First-principles data

With r2SCAN+U, with HSE06's ε∞, we obtain for Na3CaFe2(PO4)3 [P-1] a highest vibration at Γ, with the longitudinal shift of 1166 cm⁻¹ and a polar coupling factor 1/ε∞ − 1/ε0 of 0.288.